Computed values

With rev-vdW-DF2, we obtain for cyclo[CCH(O)CHCHCH] adsorbed on Rh(211) a smallest bond length between O of the adsorbate and Rh of the surface of 2.09 Å, a smallest bond length between C of the adsorbate and Rh of the surface of 2.02 Å, a length of the O–C bond in the adsorbed state of 1.42 Å and a longest C-C bond length in the adsorbate of 1.54 Å.